Calculated properties

transition-state theory on r2SCAN+rVV10 predicts that the reaction [C2H3O2]* + MoOCl4 → Cl* + [C2H3O2]MoOCl3 at a full inhibitor layer of acetic acid (bound by AcOH + OH* → C2H3O2* + H2O; 3.4 per nm²), less one molecule per cell, on non-crystalline SiO₂ with 4.1 surface OH groups per square nanometer (1.45 nm² surface unit cell, gas-phase pressure of 10 Pa) (remark: not checked against measurements; from a constrained structure, not a true saddle; one patch of a glass that a learned potential made; the slab has a lower form; with estimated vibrations) has a log10 of the site-normalized net reaction rate in s⁻¹ at 250 °C, with competing channels neglected of -9.8, a log10 of the site-normalized net reaction rate in s⁻¹ at 400 °C, with competing channels neglected of -7.8 and a log10 of the site-normalized net reaction rate in s⁻¹ at 550 °C, with competing channels neglected of -6.4.
transition-state theory on ωB97M-V//r2SCAN+rVV10 gives the reaction N-H* + Hf(NMe2)4 → N-Hf(NMe2)3* + HNMe2 (Hf(NMe2)4 = tetrakis(dimethylamido)hafnium) at a full inhibitor layer of 2,2,6,6-tetramethyl-3,5-heptanedione (enol) (bound by Hthd + NH2* → C11H19O2* + NH3; 1.7 per nm²), less one molecule per cell, on amorphous Si3N4 with 4.3 NH2 and 4.3 NH per nm² (1.16 nm² cell, gas at 10 Pa) (remark: not checked against measurements; its edge-sharing tetrahedra may be unusually reactive; one patch of a glass that a learned potential made; the reference layer relaxed to a lower form; the slab has a lower form; with estimated vibrations) a log10 of the site-normalized net reaction rate in s⁻¹ at 150 °C, with competing channels neglected of -6.6, a log10 of the site-normalized net reaction rate in s⁻¹ at 250 °C, with competing channels neglected of -6.8 and a log10 of the site-normalized net reaction rate in s⁻¹ at 350 °C, with competing channels neglected of -7.0.
transition-state theory on r2SCAN+rVV10 predicts that the reaction Si(nPr)Cl3 → SiC3H7Cl2* + Cl* (Si(nPr)Cl3 = trichloro(propyl)silane) on amorphous Al2O3 with 7.2 OH per nm² (1.11 nm² cell, gas at 10 Pa) (remark: this method missed its lab check on sticking probabilities; includes a surface proton's move; one patch of a glass that a learned potential made; other bonds change too; the product can fall back, so it assumes a further step that takes 1 s; the slab has a lower form; with estimated vibrations) has a log10 of the site-normalized net reaction rate in s⁻¹ at 150 °C, with competing channels neglected of 1.8, a log10 of the site-normalized net reaction rate in s⁻¹ at 250 °C, with competing channels neglected of -0.2, a log10 of the site-normalized net reaction rate in s⁻¹ at 350 °C, with competing channels neglected of -2.6 and a log10 of the site-normalized net reaction rate in s⁻¹ at 450 °C, with competing channels neglected of -4.3.
transition-state theory on optB88-vdW//r2SCAN+rVV10 gives the reaction Hf(OtBu)4 → C16H35HfO4* + H* (by C-H scission; Hf(OtBu)4 = tetrakis(tert-butoxo)hafnium) at a full inhibitor layer of pyridine (bound by pyridine → pyridine*; 2.5 per nm²) on bare Ru(0001) (1.57 nm² cell, gas at 10 Pa) (remark: not checked against measurements; assumes that the H is carried off; the inhibitors move aside, over an unknown barrier; with estimated vibrations) a log10 of the site-normalized net reaction rate in s⁻¹ at 150 °C, with competing channels neglected of -13.1, a log10 of the site-normalized net reaction rate in s⁻¹ at 250 °C, with competing channels neglected of -11.7 and a log10 of the site-normalized net reaction rate in s⁻¹ at 350 °C, with competing channels neglected of -10.7.
transition-state theory on rev-vdW-DF2//r2SCAN+rVV10 predicts that the reaction Hf(NMe2)4 → Hf(NMe2)3* + NMe2* (Hf(NMe2)4 = tetrakis(dimethylamido)hafnium) at a full inhibitor layer of methanethiol (bound by MeSH → CH3S* + ½ H2; 8.1 per nm²), less one molecule per cell, on bare tungsten(110) (1.48 nm² surface unit cell, gas-phase pressure of 10 Pa) (remark: not checked against measurements; a higher saddle may lie on the way; an unconfirmed saddle; the inhibitors move aside, over an unknown barrier; the product can fall back, so it assumes a further step that takes 1 s; the reference layer relaxed to a lower form; with estimated vibrations) has a log10 of the site-normalized net reaction rate in s⁻¹ at 150 °C, with competing channels neglected of -46.6, a log10 of the site-normalized net reaction rate in s⁻¹ at 250 °C, with competing channels neglected of -41.5 and a log10 of the site-normalized net reaction rate in s⁻¹ at 350 °C, with competing channels neglected of -38.0.
transition-state theory on HSE06-D3(BJ)//r2SCAN+rVV10 predicts that the reaction GeH4 → GeH3* + H* (with the H going to the surface's O) on amorphous HfO2 with 6.7 OH per nm² (1.19 nm² cell, gas at 10 Pa) (remark: r2SCAN+rVV10 missed its lab check on sticking probabilities; a by-product's leaving isn't counted; one patch of a glass that a learned potential made; other bonds change too; the product can fall back, so it assumes a further step that takes 1 s; with estimated vibrations) has a log10 of the site-normalized net reaction rate in s⁻¹ at 150 °C, with competing channels neglected of -16.6, a log10 of the site-normalized net reaction rate in s⁻¹ at 250 °C, with competing channels neglected of -16.0, a log10 of the site-normalized net reaction rate in s⁻¹ at 350 °C, with competing channels neglected of -15.6 and a log10 of the site-normalized net reaction rate in s⁻¹ at 450 °C, with competing channels neglected of -15.3.